Computed values

PET-MAD (a learned potential, unrelaxed) run on gallium replacing silicon at site 1 (surrounded by 1 Ge and 3 Si) in atomic layer 1 of sample 3 of an amorphous Ti0.33(Si,Ge)0.67 contact on Si0.5Ge0.5 finished: segregation energy relative to the bulk = 0.106 eV
HSE06 with spin–orbit coupling run on As for Si in the film (site 11, with 4 Ti and 3 Si as neighbours) at a contact of amorphous Ti0.50Si0.50 on Si, wide sample 5 finished: segregation energy relative to the bulk = -0.48 eV, electron injection barrier shift = 0.0162 eV